DFT results

When NH2N* dissociation to NH2* + N* at the (111) surface of molybdenum is calculated with harmonic transition-state theory on RPBE//rev-vdW-DF2 (remark: a lower minimum than the products' lies just after the saddle), the log₁₀(k_−1/s⁻¹), reverse step, per site with θ = 1 for each reacting adsorbate, T = 300 °C is -7.6.
When the reaction RuO(cymene)* → Ru(cymene)* + O* on Ru(10-15) (cymene: p-cymene) is calculated with harmonic transition-state theory on rev-vdW-DF2 (remark: this method missed its lab check on barriers; the barrier may be far too high, as the path may not begin at the reactant's lowest pose), the log₁₀(k_−1/s⁻¹), reverse step, per site with θ = 1 for each reacting adsorbate, T = 300 °C is 3.6.